Calculated properties

When Mg on Si's site in 3C-SiC in F-43m (charge -2, no free-carrier scattering, 1e20 defects/cm³) is calculated with r2SCAN + T-matrix and Boltzmann transport (remark: this method missed its lab check on dopants that give free carriers; the defect's scattering is probably a little low; may not be converged in the phonon mesh), the lattice thermal conductivity at room temperature with defect scattering from force-constant changes only is 325 W/mK.
We ran r2SCAN + T-matrix and Boltzmann transport on oxygen at a substitutional site (O_Si) in Si (1×10²⁰ cm⁻³ neutral defects, oxygen relaxed off-site into a vacancy–interstitial-like configuration) (remark: this method missed its lab check) and found that its κ_L (300 K, defect mass perturbation only) is 153 W/mK and its lattice thermal conductivity at room temperature with defect scattering from force-constant changes only is 50.4 W/mK.
We ran r2SCAN + T-matrix and Boltzmann transport on substitutional gallium on the indium site (Ga_In) in InP (defect conc. 1E20/cm³, charge 0) (remark: this method missed its lab check) and found that its lattice thermal conductivity κ_L at room temperature for a boundary mean free path of 20 nm is 4.16 W/mK, its lattice thermal conductivity κ_L at room temperature for a boundary mean free path of 100 nm is 10.1 W/mK and its lattice thermal conductivity κ_L at room temperature for a boundary mean free path of 1000 nm is 23.2 W/mK.
When substitutional antimony on the zinc site (Sb_Zn) in GaInZnO₄ in R3m, #160 (ordered structure, charge state +3, phonon-carrier scattering neglected, defect concentration 1×10²⁰ cm⁻³, directionally averaged) is calculated with r2SCAN + T-matrix and Boltzmann transport (remark: this method missed its lab check on dopants that give free carriers; the real, disordered material conducts heat much less well), the κ_L (300 K, defect mass perturbation only) is 22.2 W/mK.
When nickel at an interstitial site (Niᵢ) in GaN (q = +2, S = 2/2, n_def = 1×10²⁰ cm⁻³, without phonon–carrier scattering, orientational average) is calculated with PBEsol (partly with r2SCAN force constants) + T-matrix and Boltzmann transport (remark: the same calculation in r2SCAN missed its lab check on dopants that give free carriers; the defect's scattering is probably a little low; leaves out scattering by the defect's spin or reorientation), the lattice thermal conductivity κ_L at room temperature for a boundary mean free path of 20 nm is 14.2 W/mK, the lattice thermal conductivity κ_L at room temperature for a boundary mean free path of 100 nm is 28.6 W/mK and the lattice thermal conductivity κ_L at room temperature for a boundary mean free path of 1000 nm is 54.7 W/mK.
When C on Hf's site in monoclinic HfO2 in P21/c (neutral, C relaxed off the site, like an interstitial beside a vacancy, 1e20 defects/cm³, averaged over directions) is calculated with PBEsol (partly with r2SCAN force constants) + T-matrix and Boltzmann transport (remark: the same calculation in r2SCAN missed its lab check; the host's anharmonic force constants fit less well than usual), the κ_L (300 K, defect mass perturbation only) is 12.2 W/mK and the lattice thermal conductivity at room temperature with defect scattering from force-constant changes only is 8.99 W/mK.
When substitutional sodium on the zinc site (Na_Zn) in ZnO (1E20 defects/cc, defect charge -1, free-carrier scattering off) is calculated with r2SCAN + T-matrix and Boltzmann transport (remark: this method missed its lab check on dopants that give free carriers; the defect's scattering is probably a little low), the κ_lat perpendicular to c at room temperature is 38.7 W/mK and the phonon thermal conductivity parallel to the c-axis at room temperature is 41.8 W/mK.
When oxygen vacancies in sapphire (Al₂O₃) (defect charge q = 0, n_def = 1 × 10^20 cm^-3, orientation-averaged) is calculated with HSE06 (partly with r2SCAN force constants) + T-matrix and Boltzmann transport (remark: the same calculation in r2SCAN missed its lab check; a lower structure may have been missed; this charge state may not be the stable one), the lattice thermal conductivity κ_L at room temperature for a boundary mean free path of 20 nm is 11.8 W/mK, the lattice thermal conductivity κ_L at room temperature for a boundary mean free path of 100 nm is 19.3 W/mK and the lattice thermal conductivity κ_L at room temperature for a boundary mean free path of 1000 nm is 28.3 W/mK.